| Compound | Space group | System | Method | DOS near EF (about ±0.4 eV) [states/eV per atom] |
|---|---|---|---|---|
| tetragonal Ba2 Bi1 Cu3 O6 | P4/mmm, no. 123 | neutral Vac_Cu center (10-fold site), 48-atom cell | DFT-PBEsol | 0.519 |
| hexagonal C1 Ge3 Mo5 | P6₃/mcm, no. 193 | Re_Mo center (8-fold site), 1 in 20 | hybrid DFT (HSE06) | 0.500 |